DFT results

B substituting for one Ir atom 4.6 Å beneath the stepped Ir(211) surface (B relaxes off the site) was studied in BEEF-vdW on rescaled rev-vdW-DF2 geometries (remark: the same calculation in rev-vdW-DF2 missed its lab check on pure metals), where its ΔE_sub (B from BH3(g) − 3/2 H2(g), Ir to Ir(s)) equals 0.72 eV.

Ru_Nb in the outermost atomic layer of Nb(110) was studied in BEEF-vdW on rescaled rev-vdW-DF2 geometries (remark: the same calculation in rev-vdW-DF2 missed its lab check on pure metals), where its formation energy of substitutional Ru on the Nb site (referenced to the elemental solids) equals -0.75 eV and its segregation energy relative to the equivalent site 4.6 Å below the surface (negative if this site is favored) equals 0.31 eV.